First-principles data

Crystal, Case, Theory, Remark, −log K_a at 25 °C, Standard reaction free energy ΔG° at 25 °C [kJ mol⁻¹]
"dissociation of [Ag(C3H4N2)(H2O)2]⁺ into [Ag(C3H4N2)(OH)], H2O and H⁺ in water", "ligand, in any protonation state: pyrazole", ωB97M-V/SMD//B3LYP-D4 with 12 explicit outer waters, this method missed its lab check; the method's mean absolute error on like measurements is 1.6 log units, 10.6, 60.5